DFT results

According to r²SCAN+U, CuCoO$_3$ (R$\bar{3}$) has a mean atomic volume of 9.0 Å^3/atom.

At the r2SCAN level, matlockite-type BaBrF (P4/nmm) shows a ρ of 5.13 g/cm^3 and an energy above the lowest-energy combination of other phases of -66 meV atom⁻¹. As measured, it has a density of 4.96 g/cm³ (291 K).

At the HSE06 level, CoF$_2$ (P$\bar{3}$m1) shows a calculated smallest direct band-gap energy E$_g$,dir of 5.08 eV.

According to r²SCAN+rVV10, rhombohedral MoS$_2$ has a ρ of 4.91 g/cm^3, an energy above the lowest-energy combination of other phases of -259 meV atom⁻¹ and a cohesive energy (E$_{coh}$) of 5.04 eV atom⁻¹. Experiment gives it a density of 5.0098 g/cm³ (3R, single crystal). Experiment gives MoS2 (P63/mmc) a cohesive energy of 5.18 eV per atom.

According to r2SCAN, Zr$_2$NbRu (P4/mmm) has a ρ of 8.29 g/cm^3, an energy above the lowest-energy combination of other phases of 80 meV atom⁻¹, a cohesive energy (E$_{coh}$) of 6.31 eV atom⁻¹ and a Fermi-level density of states of 0.90 per eV per atom.

According to PBE, CaSiF₆ (#225) has a mean atomic volume of 15.8 Å^3/atom.

At the r²SCAN+U+rVV10 level, rock-salt MnO (Fm-3m) shows a formation energy of -1.98 eV atom⁻¹. Experimentally, MnO (Fm-3m) has a formation enthalpy of -385.22 kJ/mol (manganosite, 298 K, calorimetry).

According to r2SCAN, Ba$_2$HfO$_4$ (I4/mmm) has an ε$_{inf}$ of 4.07, a lowest optical phonon frequency at Γ of 86 cm-1 and a highest Γ-point phonon frequency including LO–TO splitting of 640 cm-1.

According to r2SCAN, Sr$_2$AgZn$_2$P$_3$ (P$\bar{3}$m1) has a mean atomic volume of 21.8 Å^3/atom.

At the HSE06 level, Er$_3$Cu$_3$Sb$_4$ (I$\bar{4}$3d) (remark: 4f levels left out) shows a calculated energy gap of 0.65 eV.

According to r2SCAN, Zr$_2$Cu$_6$Be$_{11}$ (R3m) has a ρ of 5.41 g/cm^3, an energy above the lowest-energy combination of other phases of 33 meV atom⁻¹, a cohesive energy (E$_{coh}$) of 4.21 eV atom⁻¹ and a Fermi-level density of states of 0.41 per eV per atom.

According to r²SCAN+U, RbCoO2 (I-42d) has a mean atomic volume of 16.1 Å^3/atom.